Pd9AuIn2 (P4/mmm) by r2SCAN → interband contribution to ε_2 at 0.5 eV 144, interband contribution to ε_2 at 0.75 eV 64, interband contribution to ε_2 at 1 eV 38, interband contribution to ε_2 at 1.25 eV 29, interband contribution to ε_2 at 1.5 eV 23, interband contribution to ε_2 at 2 eV 17
Ge4Ni3PtY2 (P-4m2) by r2SCAN → net μ_spin (SOC) 0.78 μB per formula unit
Li4O6RhTi (C2) by r2SCAN → E_form -2.2 eV atom⁻¹
CsCu2Sc3Te6 (C2/m) by r2SCAN+rVV10 → bulk modulus 39 GPa
Mg2Sc7 (P-31m) by r2SCAN → interband contribution to ε_2 at 3 eV 9.2, interband contribution to ε_2 at 5 eV 3.7
Ag6CaY2 (P6/mmm) by r2SCAN → V_zz(Ca) 0.94 ×10²¹ V/m², η_Q(Ca) 0.00, modulus of the calcium nuclear quadrupole coupling e²Qq/h 0.932 MHz, Ca NQR frequency ν_NQR (highest line) 0.200 MHz, V_zz(Y) -1.99 ×10²¹ V/m², η_Q(Y) 0.00
vanadyl arsenate (P21/c) by r2SCAN → modulus of the arsenic nuclear quadrupole coupling e²Qq/h 23.6 MHz, As NQR frequency ν_NQR (highest line) 13.6 MHz
Mg5Sn2 (Cmcm) by r2SCAN → Re(ε) at 633 nm -0.09, imaginary part of the relative permittivity at 633 nm 40
In2S3Si (P-1) by r2SCAN+rVV10 → elastic stiffness C44 8.3 GPa, elastic stiffness C55 11.2 GPa, elastic stiffness C66 4.0 GPa, elastic stiffness C14 -0.7 GPa, elastic stiffness C15 -9.1 GPa, elastic stiffness C16 2.2 GPa
BIn2Pd6 (Fm-3m) by r2SCAN → volume 15 Å3/atom
NaCuIn2Te4 (I-4) by r2SCAN+rVV10 → ΔE(VB1–VB2) 0.00 eV
Cl7Hg6P4Ti (Pa-3) by r2SCAN → volume 23 Å3/atom